Crystal; Case; Method; Remark; Result
gaseous InMe(SiH3); name: methyl(silyl)indium; G0W0@ωB97X-D3(BJ)//ωB97X-D3(BJ); not checked against measurements; "binding energy of occupied level 7 (counted from the highest, with levels of like energy grouped) 13.9 eV; binding energy of occupied level 8 (counted from the highest, with levels of like energy grouped) 17.5 eV; binding energy of occupied level 9 (counted from the highest, with levels of like energy grouped) 21.6 eV; binding energy of occupied level 10 (counted from the highest, with levels of like energy grouped) 24.1 eV; binding energy of occupied level 11 (counted from the highest, with levels of like energy grouped) 24.4 eV"
gaseous Sn(NEtMe); name: (ethylmethylamido)tin; G0W0@ωB97X-D3(BJ)//ωB97X-D3(BJ); not checked against measurements; "binding energy of occupied level 7 (counted from the highest, with levels of like energy grouped) 13.2 eV; binding energy of occupied level 8 (counted from the highest, with levels of like energy grouped) 13.9 eV; binding energy of occupied level 9 (counted from the highest, with levels of like energy grouped) 14.4 eV; binding energy of occupied level 10 (counted from the highest, with levels of like energy grouped) 14.7 eV; binding energy of occupied level 11 (counted from the highest, with levels of like energy grouped) 15.6 eV; binding energy of occupied level 12 (counted from the highest, with levels of like energy grouped) 16.4 eV"
gaseous WH2F4; name: tetrafluorodihydridotungsten; G0W0@ωB97X-D3(BJ)//ωB97X-D3(BJ); not checked against measurements; "binding energy of occupied level 7 (counted from the highest, with levels of like energy grouped) 17.1 eV; binding energy of occupied level 8 (counted from the highest, with levels of like energy grouped) 17.2 eV; binding energy of occupied level 9 (counted from the highest, with levels of like energy grouped) 17.9 eV; binding energy of occupied level 10 (counted from the highest, with levels of like energy grouped) 18.3 eV; binding energy of occupied level 11 (counted from the highest, with levels of like energy grouped) 36.8 eV; binding energy of occupied level 12 (counted from the highest, with levels of like energy grouped) 37.3 eV"
gaseous Hf(NMe2)2(OMe); name: bis(dimethylamido)(methoxo)hafnium; G0W0@ωB97X-D3(BJ)//ωB97X-D3(BJ); not checked against measurements; "binding energy of occupied level 7 (counted from the highest, with levels of like energy grouped) 12.8 eV; binding energy of occupied level 8 (counted from the highest, with levels of like energy grouped) 13.1 eV; binding energy of occupied level 9 (counted from the highest, with levels of like energy grouped) 13.7 eV; binding energy of occupied level 10 (counted from the highest, with levels of like energy grouped) 14.9 eV; binding energy of occupied level 11 (counted from the highest, with levels of like energy grouped) 15.1 eV; binding energy of occupied level 12 (counted from the highest, with levels of like energy grouped) 15.2 eV"
gaseous CClI; name: chloroiodomethylene; G0W0@ωB97X-D3(BJ)//ωB97X-D3(BJ); -; binding energy of occupied level 7 (counted from the highest, with levels of like energy grouped) 18.9 eV
gaseous WF6(SMe2); name: (dimethyl sulfide)hexafluorotungsten; G0W0@ωB97X-D3(BJ)//ωB97X-D3(BJ); not checked against measurements; "binding energy of occupied level 7 (counted from the highest, with levels of like energy grouped) 14.8 eV; binding energy of occupied level 8 (counted from the highest, with levels of like energy grouped) 15.2 eV; binding energy of occupied level 9 (counted from the highest, with levels of like energy grouped) 15.5 eV; binding energy of occupied level 10 (counted from the highest, with levels of like energy grouped) 15.5 eV; binding energy of occupied level 11 (counted from the highest, with levels of like energy grouped) 15.7 eV; binding energy of occupied level 12 (counted from the highest, with levels of like energy grouped) 16.1 eV"
gaseous CoO2; name: cobalt dioxide; G0W0@ωB97X-D3(BJ)//ωB97X-D3(BJ); "not checked against measurements; a ground state's spin is unsure; spin-contaminated"; "binding energy of occupied level 7 (counted from the highest, with levels of like energy grouped) 12.4 eV; binding energy of occupied level 8 (counted from the highest, with levels of like energy grouped) 12.4 eV; binding energy of occupied level 9 (counted from the highest, with levels of like energy grouped) 12.7 eV; binding energy of occupied level 10 (counted from the highest, with levels of like energy grouped) 13.0 eV; binding energy of occupied level 11 (counted from the highest, with levels of like energy grouped) 14.4 eV; binding energy of occupied level 12 (counted from the highest, with levels of like energy grouped) 14.4 eV"
gaseous MoCl4; name: molybdenum tetrachloride; G0W0@ωB97X-D3(BJ)//ωB97X-D3(BJ); not checked against measurements; "binding energy of occupied level 7 (counted from the highest, with levels of like energy grouped) 14.1 eV; binding energy of occupied level 8 (counted from the highest, with levels of like energy grouped) 14.1 eV; binding energy of occupied level 9 (counted from the highest, with levels of like energy grouped) 25.2 eV; binding energy of occupied level 10 (counted from the highest, with levels of like energy grouped) 25.5 eV"